According to DFT-PBEsol, In₂SSe₂ [Imm2, no. 44] has a bulk modulus of 24 GPa. According to PET-OMAD-S (machine-learned potential), intermetallic Y₃NiAl₄ [Im-3m, no. 229] has a bulk modulus of 69 GPa. According to DFT-PBEsol, intermetallic RhCo₃Zn₄ [P4/mmm, no. 123] has a bulk modulus of 184 GPa. At the MACE-MPA-0 (machine-learned potential) level, intermetallic BaSrAgBi [F-43m, no. 216] shows a bulk modulus of 25 GPa.